Task: estimate the transition-state theory on optB88-vdW//r2SCAN+rVV10 (no better than guessing on published processes) result for the initial uptake of MoOCl4 with no inhibitor on H-passivated Si(110) surface, one H on each outermost Si atom, against amorphous SiO2 with an OH density of 4.1 per nm² (precursor gas at 10 Pa) (remark: r2SCAN+rVV10 missed its lab check on sticking probabilities; first steps on ideal surfaces, not a film's selectivity; one patch of a glass that a learned potential made; the limits are for a further step that takes 1 s or no time; the slab has a lower form; this approach missed its lab check on selectivity; uptake on H-terminated Si(110) may be too low).
Answer: lower bound on log10[r(H:Si(110))/r(SiO2)] at 250 °C -8.7, lower bound on log10[r(H:Si(110))/r(SiO2)] at 400 °C -6.0, lower bound on log10[r(H:Si(110))/r(SiO2)] at 550 °C -4.3, upper limit of log₁₀ of R(H:Si(110))/R(SiO2) at T = 250 °C -5.5, upper limit of log₁₀ of R(H:Si(110))/R(SiO2) at T = 400 °C -3.6 and upper limit of log₁₀ of R(H:Si(110))/R(SiO2) at T = 550 °C -2.3